Relaxed structures from a DFT study of the etch step (*O)3Si(OH) + HF(g) → (*O)2SiF(OH) + *OH (HF breaking the Si-O back bond, with a neighbouring group of the surface as the proton's relay) on α-quartz SiO2(10-10) with 7.6 vicinal silanols per nm²

They can include metastable forms, forms that only their symmetry keeps from distorting, and reference structures, such as a clean host or a free molecule. Many lattices were held, and may come from another functional. Learned potentials proposed many of the starting structures, and made any amorphous part.

A slab (1 F, 21 H, 70 O and 30 Si atoms), relaxed in r2SCAN+rVV10 with the first 50 atoms held:
122
Lattice="11.1211 0 0 0.9374 11.7659 0 0 0 25" pbc="T T F"
O 2.27 1.44 6
O 9.13 3.794 6
O 4.869 6.147 6
O 11.729 8.5 6
O 7.468 10.853 6
H 9.507 0.821 6.15
H 1.326 1.627 6.058
H 5.245 3.174 6.15
H 8.186 3.98 6.058
H 0.985 5.527 6.15
H 3.925 6.333 6.058
H 7.845 7.88 6.15
H 10.785 8.686 6.058
H 3.584 10.234 6.15
H 6.524 11.04 6.058
O 10.154 1.363 6.607
O 5.893 3.716 6.607
O 1.633 6.069 6.607
O 8.493 8.422 6.607
O 4.232 10.776 6.607
Si 2.844 0.477 7.166
Si 9.704 2.83 7.166
Si 5.443 5.183 7.166
Si 1.182 7.536 7.166
Si 8.042 9.889 7.166
O 4.239 1.069 7.729
O 11.099 3.422 7.729
O 6.838 5.776 7.729
O 2.577 8.129 7.729
O 9.437 10.482 7.729
O 1.736 0.404 8.335
O 8.596 2.757 8.335
O 4.335 5.111 8.335
O 11.195 7.464 8.335
O 6.935 9.817 8.335
O 6.589 1.14 8.897
O 2.328 3.493 8.897
O 9.188 5.846 8.897
O 4.928 8.199 8.897
O 11.788 10.553 8.897
Si 5.005 1.33 9.123
Si 0.744 3.684 9.123
Si 7.604 6.037 9.123
Si 3.343 8.39 9.123
Si 10.203 10.743 9.123
Si 8.002 1.723 9.425
Si 3.741 4.076 9.425
Si 10.601 6.429 9.425
Si 6.34 8.782 9.425
Si 2.079 11.135 9.425
O 9.009 0.484 9.649
O 4.741 2.833 9.659
O 0.479 5.185 9.656
O 7.348 7.544 9.651
O 3.083 9.896 9.662
O 4.447 0.259 10.179
O 11.316 2.617 10.211
O 7.029 4.984 10.204
O 2.776 7.344 10.22
O 9.678 9.7 10.235
O 1.005 0.147 10.84
O 7.796 2.507 10.817
O 3.536 4.862 10.816
O 10.414 7.215 10.819
O 6.112 9.559 10.82
Si 0.597 1.622 11.413
Si 7.442 3.977 11.393
Si 3.194 6.329 11.407
Si 10.082 8.68 11.418
Si 5.77 11.034 11.393
H 3.638 11.121 11.969
O 8.76 4.569 12.118
O 4.523 6.914 12.125
O 7.088 11.578 12.147
O 1.905 2.199 12.169
O 11.398 9.225 12.196
O 10.439 1.449 12.377
O 6.187 3.851 12.397
O 1.956 6.185 12.431
O 8.805 8.566 12.396
O 4.499 11.027 12.399
O 11.103 4.637 13.328
O 6.866 7.012 13.328
O 4.26 2.335 13.406
O 9.438 11.676 13.387
Si 6.913 0.167 13.523
Si 9.524 4.903 13.5
Si 5.281 7.212 13.516
Si 2.67 2.539 13.557
Si 0.91 9.574 13.646
Si 9.946 0.601 13.675
Si 5.733 2.96 13.676
Si 1.422 5.308 13.69
Si 8.313 7.671 13.653
O 2.498 9.279 13.674
O 6.753 1.729 13.869
O 9.345 6.456 13.888
O 11.911 11.154 13.938
O 2.427 4.075 13.97
O 5.041 8.726 14.016
O 2.15 1.518 14.724
O 8.961 3.951 14.703
O 4.746 6.176 14.668
Si 3.755 9.433 14.691
O 7.273 10.992 14.728
O 11.35 8.672 14.817
H 6.316 11.012 14.91
O 10.064 1.523 14.99
H 1.231 1.591 15.026
H 9.637 2.407 14.982
O 5.925 3.833 15.021
H 8.025 4.014 14.965
H 5.472 4.706 15.037
O 1.445 6.195 15.03
O 8.409 8.561 15
H 10.402 8.744 15.031
H 7.963 9.437 15.003
H 3.76 11.712 15.01
H 0.979 7.054 15.061
H 3.94 6.402 15.156
O 4.205 10.869 15.242
F 3.381 8.53 15.949
